Simulation summary

| Compound | Symmetry | Case | Functional | Mean density of states in a window of roughly ±0.2 eV centred on EF [states/eV per atom] |
|---|---|---|---|---|
| WTa3C3 (11-20) surface | R3m | 7.7 Å thin film | v2-sregTM | 0.562 |